Calculated properties

Crystal & Symmetry & Method & Remark & ΔE_mix vs. Pbcm PbO and Pbcm PbS [meV/atom] \\
\hline
Pb2SO & Pmc21 & DFT-r2SCAN & doubtful: it includes the strain energy of another functional's geometry & 169.5 \\